When Cl⁻ production by DEA to gas-phase MoCl<sub>5</sub>(SH) with MoCl<sub>4</sub>(SH) as the neutral fragment is calculated with B2GP-PLYP-D3(BJ)//ωB97X-D3(BJ) (remark: not checked against measurements), the thermodynamic threshold energy at 0 K is -2.09 eV.
We ran r2SCAN-D4//ωB97X-D3(BJ) on the gas-phase dissociative ionization e⁻ + Te(SiMe3)2 → Te(SiMe3)⁺ + SiMe3 + 2 e⁻ (remark: not checked against measurements) and found that its thermodynamic threshold energy at 0 K is 10.67 eV.
When the electron-induced loss of a singly charged iodine cation from gas-phase SiH<sub>2</sub>FI leaving neutral SiH<sub>2</sub>F and 2 free electrons is calculated with PBE0-D3(BJ)//ωB97X-D3(BJ) (remark: not checked against measurements), the thermodynamic threshold energy at 0 K is 13.62 eV.
We ran CCSD(T)//ωB97X-D3(BJ) on the reaction GaCl(OH<sub>2</sub>)(g) + e⁻ → Ga(OH<sub>2</sub>)⁺(g) + Cl(g) + 2e⁻ (remark: not checked against measurements) and found that its thermodynamic threshold energy at 0 K is 9.94 eV.
When the gas-phase dissociative ionization e⁻ + PCl2(OEt) → PCl(OEt)⁺ + Cl + 2 e⁻ is calculated with CCSD(T)//ωB97X-D3(BJ) (remark: not checked against measurements), the thermodynamic threshold energy at 0 K is 10.86 eV.
When the gas-phase ion-pair formation e⁻ + MoCl2(NMe2) → MoCl(NMe2)⁺ + Cl⁻ + e⁻ is calculated with PBE0-D3(BJ)//ωB97X-D3(BJ) (remark: not checked against measurements), the thermodynamic threshold energy at 0 K is 7.64 eV.
When the gas-phase dissociative ionization e⁻ + Ti(NMe2) → Ti⁺ + NMe2 + 2 e⁻ is calculated with B2GP-PLYP-D3(BJ)//ωB97X-D3(BJ) (remark: not checked against measurements; a ground state's spin is unsure), the thermodynamic threshold energy at 0 K is 9.56 eV.
We ran B2GP-PLYP-D3(BJ)//ωB97X-D3(BJ) on dissociative electron capture by gaseous IrCl2(NH2) to give IrCl(NH2) + Cl⁻ (remark: not checked against measurements; includes a large, rough spin-orbit shift; a ground state's spin is unsure; spin-contaminated) and found that its thermodynamic threshold energy at 0 K is -0.17 eV.
We ran PBE0-D3(BJ)//ωB97X-D3(BJ) on the electron-induced loss of a singly charged bromine cation from gas-phase FeBr<sub>2</sub>(CO)<sub>4</sub> leaving neutral FeBr(CO)<sub>4</sub> and 2 free electrons (remark: not checked against measurements; the double hybrid and the other functionals disagree) and found that its thermodynamic threshold energy at 0 K is 13.74 eV.
When the gas-phase DEA channel NbF<sub>5</sub>(NH<sub>3</sub>) + e⁻ → NbF<sub>5</sub>⁻ + NH<sub>3</sub> is calculated with ωB97M-V//ωB97X-D3(BJ) (remark: not checked against measurements), the thermodynamic threshold energy at 0 K is -0.77 eV.
We ran ωB97M-V//ωB97X-D3(BJ) on the gas-phase ion-pair formation e⁻ + TeCl(OMe) → Te(OMe)⁺ + Cl⁻ + e⁻ (remark: not checked against measurements) and found that its thermodynamic threshold energy at 0 K is 7.49 eV.
We ran B2GP-PLYP-D3(BJ)//ωB97X-D3(BJ) on the gas-phase dissociative electron attachment e⁻ + Mg(NH2)(OtBu) → Mg(NH2) + OtBu⁻ (remark: not checked against measurements) and found that its thermodynamic threshold energy at 0 K is 2.41 eV.